Calculated properties

Ca2HgGa (P21/m), (10-1) surface by DFT-r2SCAN -> r²SCAN ΔE_ads(H) -0.30 eV
B20 RuSi, (1 0 0) slab by DFT-r2SCAN -> r2SCAN molecular adsorption energy of CH4 -0.27 eV
Ba3HfO6 (P2/m) by DD-RSH-CAM with spin-orbit coupling -> theoretical DD-RSH-CAM minimum direct gap minus fundamental gap 0.03 eV
V3NiNaO9 (Ama2) by DFT-PBEsol (remark: the magnetic order is undecided) -> total magnetic moment per atom 0.14 μ_B/atom
SnHgK2S4 (I-42m), Au_Hg center by r2SCAN+rVV10, against HSE06's band edges -> donor level below the CBM 1.82 eV, acceptor level position above E_v 1.20 eV, min(E_T − E_V, E_C − E_T) for the deepest defect level 1.20 eV, acceptor-related emission peak energy 1.02 eV, classical carrier capture barrier ΔE_b 0.35 eV
Al4ZnSiAs6 (I-42d), (1 0 5) slab by DFT-r2SCAN (remark: may be polar) -> surface formation energy 0.95 J/m2
K3B9C19N4 (R3m) by DFT-r2SCAN -> formation energy -0.36 eV/atom
La3GeTe2 (C2/m) by r2SCAN+rVV10 -> shear modulus G 33 GPa, Young's modulus 84 GPa
MgK2GeS4 (Fddd) by r2SCAN+rVV10 -> weighted surface energy of the Wulff shape 0.29 J/m2, relative area of the most exposed facet family in the Wulff construction 51 %, flatness of the Wulff polyhedron 1.13, elongation of the crystal's equilibrium form 2.86, sphericity (Wulff construction) 0.80, E_form (5 nm NP) -1.156 eV/atom
Cu16Ta3Nb12WO48 (C2) by DFT-r2SCAN -> formation energy -2.13 eV/atom
Ga2Ti3N2 (I4/mmm) by DFT-r2SCAN -> calculated density 5.96 g/cm³, energy relative to competing phases 266 meV atom⁻¹, cohesive energy E_c 5.26 eV/atom, DOS(E_F) 0.43 per eV per atom
NiGaSn (Cmce), (021) surface, no spin by DFT-r2SCAN -> surface formation energy 0.71 J/m2